Simulation summary

Calculations on a sheet of PtS2 with DFT (r2SCAN) yield an IP of 6.64 eV.